Calculated properties

crystal & symmetry & method & V/N [Å3/atom] \\
\hline
ordered Sr$_{0.5}$Ca$_{0.5}$AuSn & P$\bar{3}$m1, trigonal & HSE06 & 25.6 \\
Sc2S3 & C2/m & r²SCAN & 21.4 \\
Ba$_4$Tl$_3$InBi$_4$ & Cm, monoclinic & r²SCAN & 40.5 \\
K$_2$SrSnS$_4$ & I$\bar{4}$2m, tetragonal & r2SCAN+D3(BJ) & 26.2 \\